glassy MgAl$_{2}$O$_{4}$, reaction Mg-O + H2O → Mg-OH + H-O of one molecule with one Mg-O bond, at one 2.14 Å bond picked for a low product, with the attacked Mg bonded to 5 O, and the leaving O to 2 Al and 2 Mg at angles of 106°, 116° and 130° to the bond, at the transition state by r²SCAN+rVV10 (remark: a learned potential made the glass; other bonds change too) -> Bader charge of the attacked Mg 1.68 e, Bader charge of the leaving O -1.64 e, Bader charge of the molecule's O -1.40 e, Bader charge of the transferred H 0.64 e
glassy CaMgSi$_{2}$O$_{6}$, reaction Mg-O + H2O → Mg-OH + H-O of one molecule with one Mg-O bond, at one 1.97 Å bond picked as typical, with the attacked Mg bonded to 6 O, and the leaving O to 1 Si, 1 Mg and 1 Ca at angles of 101° and 129° to the bond, before the molecule comes by r²SCAN+rVV10 (remark: a learned potential made the glass) -> Bader charge of the attacked Mg 1.69 e, Bader charge of the leaving O -1.61 e
glassy MgSiO$_{3}$, reaction Mg-O + H2O → Mg-OH + H-O of one molecule with one Mg-O bond, at one 1.97 Å bond picked for a low transition state and for a low product, with the attacked Mg bonded to 4 O, and the leaving O to 1 Si and 2 Mg at angles of 91° and 141° to the bond, at the transition state by r²SCAN+rVV10 (remark: a learned potential made the glass; other bonds change too; the attacked bond doesn't fully break; a higher saddle may lie on the way) -> Bader charge of the attacked Mg 1.69 e, Bader charge of the leaving O -1.54 e, Bader charge of the molecule's O -1.42 e, Bader charge of the transferred H 0.64 e